RPBE//r²SCAN+rVV10 run on fluorinated monoclinic ZrO2(-111), with 18.0 F per nm², reaction Zr* + 4 F* + 4 HBr(g) → Zr vacancy + ZrBr4(g) + 4 HF(g) at a top Zr atom (originally bonded to 6 F; already out on the surface, 6.4 Å from its lattice site), in a rebuilt form of the surface, 1.33 nm² cell (remark: r2SCAN+rVV10 missed its lab check on which materials etch; the surface has many rebuilt forms, and lower ones may exist; the surface is metastable, as it has a lower form) finished: overall reaction energy per atom removed = 1.83 eV